Calculated properties

Q: What does HISS give for NbCrC2 (P4/mmm)?
A: The electronic DOS in a window of about ±0.4 eV centered on the Fermi energy is 0.122 states/eV per atom, the spin polarization ratio near the Fermi energy is -4.83 %, the frequency of the highest optical mode at Γ in the computed cell is 652.9 cm⁻¹, the largest on-site spin moment is 2.596 Bohr magnetons and the mixing energy relative to NbC and CrC in the Fm-3m structure is -83.31 meV atom⁻¹.

Task: estimate the r2SCAN result for LaZn2P2 (I4/mmm) (lattice parameters set to LaCu2P2 values) (remark: without LO-TO splitting).
Answer: highest-frequency Γ mode without LO–TO splitting 306 cm⁻¹